Simulation summary

monoclinic ordered In0.375Al0.625Sb (Cm), (010) plane strained biaxially by +3% / CHGNet 0.3.0 (machine-learned potential) / volume 33 Å³ per atom